formula  system  functional  remark  ⁶⁹Ga quadrupole coupling constant [MHz]  site spin magnetisation (Voronoi-cell integration) [electrons]
beta-Ga2O3  Be_Ga-C_O pair, charge 0, spin 1/2, on the Ga site with 4 O at a mean 1.84 Å and the O site with 3 Ga at a mean 1.87 Å, about C1 symmetry, nucleus: Ga with 4 O at 1.81 to 2.01 Å, 2.83 Å from the atom with the most spin  r2SCAN on HSE06 geometries  this charge is never the stable one  48.1  0.014
hexagonal GaN  Ru_Ga, charge +2, spin 1/2, about Cs symmetry, nucleus: Ga with 4 N at 1.92 to 2.07 Å, 3.19 Å from the atom with the most spin  DD-PBE0 on HSE06 geometries  -  38.6  0.013